crystal; case; method; remark; maximum recoil energy of any O target atom [eV]; maximum recoil energy of any Si target atom [eV]; maximum recoil energy of any C target atom [eV]; maximum recoil energy of any H target atom [eV]
amorphous SiO2 covered with Si-CH3 at 4.1 per 100 Å²; one impact of a neutral 25 eV Kr atom, θ = 0°, aim point 0.1 Å from the topmost Si atom, impact parameters 1.28 Å to H at 1.7 Å above the top and 1.40 Å to C at 0.8 Å above the top, T = 0 K; r²SCAN molecular dynamics; "the total energy wasn't well conserved; one trajectory, not a mean; a learned potential made the glass"; 3.83; 3.70; 2.73; 0.81